First-principles data

Task: estimate the hybrid DFT (HSE06) result for a N substitutional on O neighboring a H interstitial defect in baddeleyite-type HfO₂.
Answer: metastable (+1/0) thermodynamic transition level above the valence band edge 1.15 eV, metastable (+1/0) thermodynamic transition level below the conduction band edge 4.53 eV, metastable (-1/-2) thermodynamic transition level above the valence band edge 3.39 eV and metastable (-1/-2) thermodynamic transition level below the conduction band edge 2.29 eV